Computed values

Calculations on the gas-phase ligand exchange Ir(cod)Cp + AlH3 → IrH(cod) + AlH2Cp (cod: 1,5-cyclooctadiene) with transition-state theory with Eckart tunneling on PBE0-D3(BJ)//ωB97X-D3(BJ) (remark: not checked against measurements; in ωB97M-V at 300 °C it's limited by the products' separation, so only an upper bound; one step's saddle wasn't found in DFT) yield a log10 rate constant (cm3 molecule-1 s-1, 100 °C, high-P limit) of -26.7, a log10 rate constant (cm3 molecule-1 s-1, 200 °C, high-P limit) of -22.5, a log10 rate constant (cm3 molecule-1 s-1, 300 °C, high-P limit) of -19.7 and a log10 rate constant (cm3 molecule-1 s-1, 400 °C, high-P limit) of -17.8.
With transition-state theory with Eckart tunneling on ωB97M-V//ωB97X-D3(BJ), we obtain for the gas-phase protolysis Ti(OH)Cl3 + H2O → Ti(OH)2Cl2 + HCl (remark: this method missed its lab check on rates) a log10 rate constant (cm3 molecule-1 s-1, 100 °C, high-P limit) of -19.3, a log10 rate constant (cm3 molecule-1 s-1, 200 °C, high-P limit) of -18.2, a log10 rate constant (cm3 molecule-1 s-1, 300 °C, high-P limit) of -17.4 and a log10 rate constant (cm3 molecule-1 s-1, 400 °C, high-P limit) of -16.8.
With transition-state theory with Eckart tunneling on r²SCAN-D4//ωB97X-D3(BJ), we obtain for the gas-phase protolysis W((CH3)3CN)2(N(CH3)2)2 + HCOOH → W((CH3)3CN)2(N(CH3)2)(HCOO) + HN(CH3)2 (remark: the same calculation in ωB97M-V missed its lab check on rates; a lower saddle may exist; overstated, as the saddle lies below the reactants) a log10 rate constant (cm3 molecule-1 s-1, 100 °C, high-P limit) of -10.6, a log10 rate constant (cm3 molecule-1 s-1, 200 °C, high-P limit) of -11.7, a log10 rate constant (cm3 molecule-1 s-1, 300 °C, high-P limit) of -12.4 and a log10 rate constant (cm3 molecule-1 s-1, 400 °C, high-P limit) of -12.8.
Calculations on the gas-phase protolysis WH2Cl3 + H2 → WH3Cl2 + HCl with transition-state theory with Eckart tunneling on ωB97M-V//ωB97X-D3(BJ) (remark: this method missed its lab check on rates; a structure keeps a stray imaginary mode; strong spin-orbit coupling is left out) yield a log10 rate constant (cm3 molecule-1 s-1, 100 °C, high-P limit) of -26.6, a log10 rate constant (cm3 molecule-1 s-1, 200 °C, high-P limit) of -23.7, a log10 rate constant (cm3 molecule-1 s-1, 300 °C, high-P limit) of -21.7 and a log10 rate constant (cm3 molecule-1 s-1, 400 °C, high-P limit) of -20.3.